DFT results

When zinc diazide [C2, No. 5] is calculated with r²SCAN, of the electrons alone, at long wavelengths, the birefringence is 0.409 and the refractive index is 1.710.

We ran PBE0, of the electrons alone, at long wavelengths on lithium hexafluoroplumbate(IV) [P-31m, No. 162] and found that its birefringence is 0.007 and its refractive index is 1.517.

We ran r²SCAN, of the electrons alone, at long wavelengths on dipotassium telluride [Fm-3m, No. 225] and found that its birefringence is 0.000 and its refractive index is 1.800.

We ran r²SCAN+U, of the electrons alone, at long wavelengths on Mg3WO6 [R-3] and found that its birefringence is 0.028 and its refractive index is 1.936.

When triclinic cupric tungstate is calculated with HSE06, on the structure from r²SCAN+U, of the electrons alone, at long wavelengths, the birefringence is 0.264 and the refractive index is 2.208.

When AgGa(SeO4)2 [C2/m, No. 12] is calculated with HSE06, of the electrons alone, at long wavelengths, the birefringence is 0.061 and the refractive index is 1.710.

When Zn4TeS3 [Pmn21] is calculated with HSEsol, of the electrons alone, at long wavelengths, the birefringence is 0.037 and the refractive index is 2.415.

We ran r²SCANh, of the electrons alone, at long wavelengths on Na2OsO4 [P-62m] and found that its birefringence is 0.479 and its refractive index is 2.012.

We ran HSEsol, of the electrons alone, at long wavelengths on TlPbBr3 [Cmcm, No. 63] and found that its birefringence is 0.104 and its refractive index is 2.203.

We ran HSE06, on the structure from r²SCAN+U, of the electrons alone, at long wavelengths on Mg5VO6 [C2/m] and found that its birefringence is 0.001 and its refractive index is 1.803.

We ran r²SCAN0, of the electrons alone, at long wavelengths on MgGaF5 [P-1] and found that its birefringence is 0.011 and its refractive index is 1.397.

When CdMn2SnO6 [R3, No. 146] is calculated with HSE06, on the structure from r²SCAN, of the electrons alone, at long wavelengths, the birefringence is 0.124 and the refractive index is 2.668.

We ran r²SCANh, of the electrons alone, at long wavelengths on LaAsO4 [I41/a] and found that its birefringence is 0.016 and its refractive index is 1.890.

We ran HSE06, on the structure from r²SCAN, of the electrons alone, at long wavelengths on Mg2In3CrS8 [R-3m, No. 166] and found that its birefringence is 0.074 and its refractive index is 2.399.

We ran r²SCAN, of the electrons alone, at long wavelengths on Ca3BN3 [P4/mmm] and found that its birefringence is 0.364 and its refractive index is 2.211.

When Rb6Si10O23 [Amm2, No. 38] is calculated with r²SCANh, of the electrons alone, at long wavelengths, the birefringence is 0.006 and the refractive index is 1.527.